Calculated properties

Calculations on the point defect Pt_{i}^× in HfPt4Se10 (P-3m1) (vs. pure elements, 45 atoms/cell) with DFT-LDA (remark: doubtful: it includes the strain energy of another functional's geometry) yield an E_f of 0.45 eV. Calculations on the point defect V_{Al}^× in LaMn2Al2C (P4/mmm) (vs. pure elements, 24 atoms/cell) with PET-OMat-S (machine-learned potential) yield an E_f of 1.59 eV. Calculations on the point defect Al_{i}^× in In2Al4P5Sb (P3m1) (vs. pure elements, 36 atoms/cell) with r2SCAN+D4 (remark: doubtful: it includes the strain energy of another functional's geometry) yield an E_f of 3.18 eV. Calculations on the point defect V_{Ge}^× (site 3 of 9) in Sn7Ge9 (Cm) (supercell size: 48 atoms, chemical potential limit: Sn-rich) with r2SCAN+D3(BJ)-ATM (remark: doubtful: it includes the strain energy of another functional's geometry) yield an E_f of 0.70 eV. Calculations on the point defect Cu_{i}^× in SrNiCuSi (P-6m2) (vs. pure elements, 32 atoms/cell) with r2SCAN meta-GGA yield an E_f of 1.34 eV. With HSE06 hybrid DFT, we obtain for the point defect P_{Al}^× (3-fold site) in Al2B2P3Sb (R3m) (vs. pure elements, 32 atoms/cell) (remark: doubtful: it includes the strain energy of another functional's geometry) an E_f of 2.96 eV. Calculations on a neutral Te vacancy (site 1 of 4) in Ge4STe3 (Cm) (32-atom cell, from the pure elements) with r2SCAN meta-GGA yield an E_f of 1.68 eV. Calculations on the point defect V_{Ga}^× (site 4 of 6) in InGa6AlP8 (P1) (vs. pure elements, 32 atoms/cell) with PET-OMat-S+D3(BJ) (machine-learned potential) yield an E_f of 2.71 eV. With DFT-LDA, we obtain for the point defect V_{Cu}^× (site 3 of 4) in Au5Cu7 (C2/m) (supercell size: 36 atoms, chemical potential limit: Cu-rich) (remark: doubtful: it includes the strain energy of another functional's geometry) an E_f of 1.45 eV. With r2SCAN+SOC, we obtain for the point defect V_{Pt}^× (site 2 of 3) in Pt5PdZn2 (Pbam) (vs. pure elements, 32 atoms/cell) an E_f of 1.31 eV. Calculations on the point defect V_{Ga}^× (site 3 of 4) in Ga6P2As3Sb (Pmm2) (vs. pure elements, 24 atoms/cell) with PET-MAD-S 1.6 (machine-learned potential) yield an E_f of 3.90 eV. With DFT-LDA, we obtain for the point defect V_{Mo}^× (next to 4 Se and 2 Te) in WMo3Se7Te (Pm) (vs. pure elements, 24 atoms/cell) (remark: doubtful: it includes the strain energy of another functional's geometry) an E_f of 4.44 eV.